[r2SCAN+rVV10] C18H18ClN3O4 in P1, triclinic: energy of formation = -0.2 eV/atom